Calculated properties

r²SCAN+rVV10 predicts that tetragonal GaCu2AgTe4 (space group I-42m) has a permittivity at 633 nm (ε1) of 1.4 and a permittivity at 633 nm (ε2) of 1.0.
r²SCAN+U predicts that tetragonal Mn2LaBaO6 (space group P4/mmm) has an interband ε2 (0.5 eV) of 2.9, an interband ε2 (0.75 eV) of 2.9, an interband ε2 (1 eV) of 3.0, an interband ε2 (1.25 eV) of 2.9, an interband ε2 (1.5 eV) of 3.1 and an interband ε2 (2 eV) of 3.4.
r²SCAN+U gives orthorhombic cobalt dititanate (space group Cmcm) an electron mass (along a) of 1.3 m_e and an electron mass (along c) of 4.4 m_e.
r²SCAN+rVV10 gives K2NaAgSe2 (space group Ibam) a nearest neighbours (Ag–Se) of 2.81 Å, a nearest neighbours (Na–Se) of 2.86 Å and a nearest neighbours (K–Se) of 3.29 Å.
r²SCAN predicts that cubic ZnPtRhTi (space group F-43m) has a permittivity at 633 nm (ε1) of 6.4 and a permittivity at 633 nm (ε2) of 18.
r²SCAN+U+rVV10 gives monoclinic Fe2Li2Cl7 (space group C2/m) a largest spin moment within a sphere of 3.71 μB.
r²SCAN gives tetragonal BiAlCo2Nb2 (space group I-42d) a gap slope with pressure of 2.2 meV/GPa, a calculated gap slope with log volume of -0.35 eV, a calculated least direct gap slope with log volume of -0.49 eV and a hydrostatic bulk modulus of 159 GPa.
r²SCAN gives tetragonal Sc2Y2La (space group P4/mbm) a field gradient Vzz (La) of 19.6 ×10²¹ V/m², a field gradient's asymmetry (La) of 0.00, a quadrupole coupling size (La) of 97.7 MHz and a highest NQR line (La) of 20.9 MHz.
r²SCAN predicts that tetragonal SnIn12Mg3 (space group P4/mmm) has a nearest neighbours (In–In) of 3.24 Å, a nearest neighbours (In–Sn) of 3.24 Å and a nearest neighbours (Mg–In) of 3.24 Å.
r²SCAN predicts that Sr2ReO3N (space group Cmcm) has a calculated band gap of 0.00 eV.
r²SCAN+rVV10 predicts that triclinic SnCu2TlBr8 (space group P-1) has a sizes of spin moments (with spin-orbit coupling, Cu) of 0.29 μB.
r²SCAN predicts that Mg5Ni9P7 (space group P-6) has a shear modulus of 62.1 GPa, a Young's modulus of 163 GPa, a Poisson ratio of 0.31, a density of 5.36 g/cm³, a hydrostatic bulk modulus of 144 GPa and a universal anisotropy index of 0.11.
When AlHfPd2 (Fm-3m) is measured, the band gap is 0 eV (L2_1, a metal, no gap). r²SCAN gives Heusler AlHfPd2 (space group Fm-3m) a calculated band gap of 0.00 eV.
r²SCAN gives cubic Zn7Mn (space group Fm-3m) a formation energy of -0.04 eV per atom.
r²SCAN gives tetragonal Zn4TiHf3 (space group P4/mmm) a mean Bader charge (Hf) of 1.06 e, a mean Bader charge (Ti) of 1.08 e and a mean Bader charge (Zn) of -1.06 e.
r²SCAN predicts that tetragonal MgCa4Ba3 (space group P4/mmm) has a plasma frequency of 2.26 eV, a rms Fermi velocity of 3.48 ×10⁵ m/s, a resistivity times mean free path of 38.0 ×10⁻¹⁶ Ω m², a lowest plasma frequency of 0.36 eV, a highest plasma frequency of 2.75 eV and a resistivity times mean free path along best axis of 25.7 ×10⁻¹⁶ Ω m².
r²SCAN+rVV10 gives triclinic C16H16ClNO2S (space group P-1) a quadrupole coupling size (S) of 2.45 MHz, a highest NQR line (S) of 1.23 MHz, a field gradient Vzz (Cl) of 34.5 ×10²¹ V/m², a field gradient's asymmetry (Cl) of 0.05, a quadrupole coupling size (Cl) of 68.1 MHz and a highest NQR line (Cl) of 34.1 MHz.
r²SCAN gives V9Fe3Ga4 (space group Pm) a nearest neighbours (V–V) of 2.30 Å, a nearest neighbours (V–Fe) of 2.34 Å, a nearest neighbours (Fe–Ga) of 2.61 Å and a nearest neighbours (V–Ga) of 2.61 Å.
r²SCAN predicts that tetragonal Al4ZnNi2Hf (space group I4/mmm) (remark: metallic, and in good metals electrons carry most of the heat) has a bulk over shear modulus of 1.53, a longitudinal sound speed of 6.03 km/s, a transverse sound speed of 3.56 km/s, a mean sound speed of 3.95 km/s, a Debye temperature of 485 K and a minimum lattice thermal conductivity of 1.2 W/(m K).
r²SCAN+U predicts that orthorhombic Fe5O4F8 (space group Cmmm) has a volume of 11.3 Å³ per atom.
r²SCAN gives orthorhombic AlCuY (space group Pnma) a mean Bader charge (Y) of 1.59 e, a mean Bader charge (Cu) of -1.84 e and a mean Bader charge (Al) of 0.24 e.
HSE predicts that tetragonal Co2Sr3O4Cl2 (space group I4/mmm) has a calculated band gap of 2.92 eV.
r²SCAN gives triclinic PdYF6 (space group P-1) a mean electron effective mass of 12.00 electron masses.
r²SCAN shifted to the HSE06 gap + spin-orbit coupling gives trigonal PdPaGeH (space group P3m1) a calculated onset above band gap of 0.14 eV, an onset of direct absorption at 10 per μm of 0.56 eV, a direct absorption at 589 nm of 66 per μm and an efficiency of an ideal solar cell 0.5 μm thick by direct absorption of 3.4 %.